Simulation summary

* one H2O molecule on free-standing pristine monolayer InSe: rev-vdW-DF2 on r2SCAN+rVV10 geometries (remark: r2SCAN+rVV10 missed its lab check on the few such cases measured) physisorption energy (negative if bound) -0.134 eV
* AlMe2Cl adsorbed on bare monoclinic ZrO2(001), non-dissociative adsorption, θ = 0.93 nm⁻²: ωB97M-V//r2SCAN+rVV10 (remark: not checked against measurements; the surface is metastable, as it has a lower form; at best metastable, as a reacted form is lower in r2SCAN+rVV10; a bond of the surface opens) adsorption energy relative to ½ [AlMe2Cl]2 -2.63 eV
* clean GaAs(001) beta2(2x4), reaction GaCH3(g) → GaCH3* (adsorption of a growth species), 2.55 nm² supercell: ωB97M-V//r2SCAN+rVV10 (remark: not checked against measurements; includes a rearrangement of the surface) adsorption energy E_ads (negative if bound) -2.65 eV
* AlMe2Cl on clean Ir(111), non-dissociative adsorption, θ = 0.98 nm⁻²: rev-vdW-DF2 (remark: the same calculation in r2SCAN+rVV10 missed its lab check; partly dissociated, with a bond stretched by over 18%) adsorption energy relative to ½ [AlMe2Cl]2 -1.42 eV
* one He atom on free-standing pristine monolayer 1H-WSe2: r2SCAN+rVV10 (remark: r2SCAN+rVV10 missed its lab check on the few such cases measured) physisorption energy (negative if bound) -0.011 eV, energy at the minimum within the aperture relative to the separated gas and sheet 4.73 eV
* O2/porous h-BN (one molecule, free-standing monolayer, one six-atom ring removed, one H on each of the 6 pore-edge atoms): RPBE-D3(0) on r2SCAN+rVV10 geometries (remark: r2SCAN+rVV10 missed its lab check on the few such cases measured; the molecule can also react with the sheet) physisorption energy (negative if bound) -0.098 eV
* GaN (000-1) surface, 2×2, Ga adatoms, otherwise adsorbate-free, reaction GaCH3(g) → GaCH3* (adsorption of a growth species), 1.05 nm² supercell: HSE06-D3(BJ)//r2SCAN+rVV10 (remark: not checked against measurements; a bond of the slab itself opens; includes a rearrangement of the surface) adsorption energy E_ads (negative if bound) -3.64 eV
* AlCl3 on an otherwise clean Ni(100) surface, non-dissociative adsorption, θ = 1.04 nm⁻²: r2SCAN+rVV10 (remark: this method missed its lab check; at best metastable, as a reacted form is lower in r2SCAN+rVV10) energy of adsorption from half an isolated Al2Cl6 molecule -1.96 eV
* AlMe2Cl adsorbed on bare Al(111), coverage 0.91 per nm², intact: vdW-DF2 (remark: the same calculation in r2SCAN+rVV10 missed its lab check) adsorption energy relative to ½ [AlMe2Cl]2 -0.07 eV
* AlMe3 adsorbed on amorphous Si3N4 with 4.3 NH2 and 4.3 NH per nm², non-dissociative adsorption, θ = 0.86 nm⁻²: rev-vdW-DF2//r2SCAN+rVV10 (remark: not checked against measurements; one small patch, and a learned potential made the glass; the surface is metastable, as it has a lower form) binding energy relative to ½ Al2Me6(g) (negative = more stable than the free dimer) -1.02 eV
* AlMe3 adsorbed on α-cristobalite SiO2(101) with 4.9 F per nm², non-dissociative adsorption, θ = 0.61 nm⁻²: rev-vdW-DF2//r2SCAN+rVV10 (remark: not checked against measurements) binding energy relative to ½ Al2Me6(g) (negative = more stable than the free dimer) 0.04 eV
* AlCl3 adsorbed on bare Cu(100), coverage 0.99 per nm², intact: r2SCAN+rVV10 (remark: this method missed its lab check) energy of adsorption from half an isolated Al2Cl6 molecule -1.19 eV
* AlMe3 adsorbed on 4H-SiC(0001), with one OH on each top Si atom, non-dissociative adsorption, θ = 1.02 nm⁻²: r2SCAN+rVV10 (remark: not checked against measurements; an idealized termination) binding energy relative to ½ Al2Me6(g) (negative = more stable than the free dimer) -0.27 eV
* AlMe3 adsorbed on bare Si(111), with adatoms and rest atoms (2×2), coverage 0.65 per nm², intact: HSE06-D3//r2SCAN+rVV10 (remark: the same calculation in r2SCAN+rVV10 missed its lab check; at best metastable, as a reacted form is lower in r2SCAN+rVV10) binding energy relative to ½ Al2Me6(g) (negative = more stable than the free dimer) -0.74 eV
* AlCl3 adsorbed on a bare GaSb(110) slab, non-dissociative adsorption, θ = 0.63 nm⁻²: RPBE-D3//r2SCAN+rVV10 (remark: the same calculation in r2SCAN+rVV10 missed its lab check) energy of adsorption from half an isolated Al2Cl6 molecule -1.01 eV
* TMA precursor adsorbed on bare Cu2O(111), non-dissociative adsorption, θ = 0.81 nm⁻²: ωB97M-V//r2SCAN+rVV10 (remark: not checked against measurements; at best metastable, as a reacted form is lower in r2SCAN+rVV10) binding energy relative to ½ Al2Me6(g) (negative = more stable than the free dimer) -2.14 eV
* F adatom on the Si-terminated TaSi2(10-12) surface, fluorine coverage of 1.0 nm⁻², most stable position: r2SCAN+rVV10 on rescaled rev-vdW-DF2 geometries (remark: the same calculation in rev-vdW-DF2 missed its lab check on pure metals) adsorption energy (F taken from gaseous HF minus ½ H2, negative if exothermic) -1.31 eV
* AlMe2Cl adsorbed on bare α-MoO3(010), non-dissociative adsorption, θ = 0.77 nm⁻²: RPBE-D3//r2SCAN+rVV10 (remark: not checked against measurements; the gap nearly closes, so it's sensitive to the cell and method; at best metastable, as a reacted form is lower in r2SCAN+rVV10) adsorption energy relative to ½ [AlMe2Cl]2 -0.13 eV
* H-covered AlN(0001) with a 2×2 N-adatom reconstruction, reaction GaCH3(g) → GaCH3* (adsorption of a growth species), 1.00 nm² supercell: rev-vdW-DF2//r2SCAN+rVV10 (remark: not checked against measurements; includes a rearrangement of the surface; other bonds change too) adsorption energy E_ads (negative if bound) -1.62 eV
* atomic C on the Al-terminated θ-CuAl2(001) surface, carbon coverage of 1.4 nm⁻², most stable position: RPBE on rescaled rev-vdW-DF2 geometries (remark: the same calculation in rev-vdW-DF2 missed its lab check on pure metals) adsorption energy of carbon with respect to gaseous CH4 less 2 H2 (negative values are exothermic) 2.40 eV
* chlorine atom adsorbed on the Ni/Si termination of NiSi(111), axes b < a < c, 1.3 Cl atoms/nm², most stable site: RPBE on rescaled rev-vdW-DF2 geometries (remark: the same calculation in rev-vdW-DF2 missed its lab check on pure metals) adsorption energy (Cl taken from gaseous HCl minus ½ H2, negative if exothermic) -1.25 eV
* BH3 adsorbed on Si0.5Ge0.5(100)-(2×1), with one H on each dimer atom, coverage 0.82 per nm², intact: ωB97M-V//r2SCAN+rVV10 (remark: not checked against measurements; one random arrangement of the alloy) energy of adsorption from half an isolated B2H6 molecule 0.25 eV
* BH3 adsorbed on TiN(111), with a full layer of NH in the places of the next N, coverage 1.08 per nm², intact: rev-vdW-DF2 (remark: not checked against measurements; an idealized termination; a bond of the surface opens) energy of adsorption from half an isolated B2H6 molecule -0.29 eV
* surface-bound atomic hydrogen on rhodium (100), hydrogen coverage of 1.7 nm⁻², most stable position: RPBE on rescaled rev-vdW-DF2 geometries (remark: the same calculation in rev-vdW-DF2 missed its lab check on pure metals) hydrogen adsorption energy E_ads referenced to gas-phase 1/2 H2 (negative values are exothermic) -0.37 eV
* one HCl molecule on free-standing single-layer graphene with one N-substituted nanopore (six C atoms of one ring removed, 6 edge C → N): HSE06-D3(BJ) on r2SCAN+rVV10 geometries (remark: r2SCAN+rVV10 missed its lab check on the few such cases measured) physisorption energy (negative if bound) -0.480 eV
* one Ne atom on free-standing monolayer 1T-HfS2 with one S vacancy in the upper face: HSE06-D3(BJ) on r2SCAN+rVV10 geometries (remark: r2SCAN+rVV10 missed its lab check on the few such cases measured) adsorption energy (in its physisorption well on the upper side, negative if bound) -0.065 eV, adsorption energy (in its physisorption well on the way out below, negative if bound) -0.040 eV
* AlMe2Cl on clean Nb(110), non-dissociative adsorption, θ = 0.81 nm⁻²: vdW-DF2 (remark: the same calculation in r2SCAN+rVV10 missed its lab check; at best metastable, as a reacted form is lower in r2SCAN+rVV10) adsorption energy relative to ½ [AlMe2Cl]2 -0.72 eV
* hydrogen-covered InN(0001), reaction GaCH3(g) → GaCH3* (adsorption of a growth species), θ_H = 0.75 ML, cell area 1.30 nm²: r2SCAN+rVV10 (remark: not checked against measurements) adsorption energy E_ads (negative if bound) -2.60 eV
* AlMe2Cl adsorbed on bare amorphous HfO2, non-dissociative adsorption, θ = 0.84 nm⁻²: RPBE-D3//r2SCAN+rVV10 (remark: not checked against measurements; one small patch, and a learned potential made the glass) adsorption energy relative to ½ [AlMe2Cl]2 -2.12 eV
* surface-bound atomic oxygen on ruthenium (10-10), oxygen coverage of 1.4 nm⁻², most stable position: rev-vdW-DF2 (remark: this method missed its lab check on pure metals) adsorption energy of O relative to H2O(g) − H2(g) (negative = exothermic) -0.48 eV
* AlCl3 adsorbed on fluorinated α-Al2O3(0001) with 5.1 terminal F and 5.1 bridging F per nm², non-dissociative adsorption, θ = 0.73 nm⁻²: HSE06-D3//r2SCAN+rVV10 (remark: not checked against measurements) energy of adsorption from half an isolated Al2Cl6 molecule -0.91 eV
* H-covered GaP(001)-2×2, reaction As4(g) → As4* (adsorption of a growth species), one H on each dimer, 1.18 nm² cell: RPBE//r2SCAN+rVV10 (remark: not checked against measurements) adsorption energy (negative if bound) 0.30 eV